Crystal  System  Method  Remark  Energy of the pair of substitutional Nb and a vacancy on Ir sites above the most stable state of Nb there [eV]
Nb migration along the Ti-terminated Ir(111)/TiN(111) coincidence interface  coincidence-site match of 16:13 surface cells, θ = 13.9°, TiN strain 0.8%, 0.8%  RPBE  the same calculation in r2SCAN missed its lab check; an idealized interface; metastable, as the host can rebuild around the defect  0.90